1. B1 C1 Nd1 [I4mm, #107]: r²SCAN net magnetic moment μ 1.02 μB per atom
2. B2 Co1 Fe1 [P2<sub>1</sub>/m, #11]: r²SCAN (remark: doubtful) net magnetic moment μ 0.00 μB per atom
3. Li2 Mn3 O8 Se1 [R-3m, #166]: r²SCAN net magnetic moment μ 0.90 μB per atom
4. Ba2 Mn1 Ni1 O6 [P4/mmm, #123], -1% uniaxial strain along [110]: revPBE net magnetic moment μ 0.41 μB per atom
5. Cr1 P1 [P6<sub>3</sub>/mmc, #194], on the lattice of CrAs: r²SCAN net magnetic moment μ 1.40 μB per atom
6. S4 V1 W1 [P-6m2, #187], +1% biaxial strain in the (0001) plane: r2SCAN+D3(BJ) net magnetic moment μ 0.16 μB per atom
7. La2FeNiGa4 [Amm2]: vdW-DF-C09 net magnetic moment μ 0.25 μB per atom
8. WMoCo6 [P-6m2], at 2.5 GPa: PW91 net magnetic moment μ 0.20 μB per atom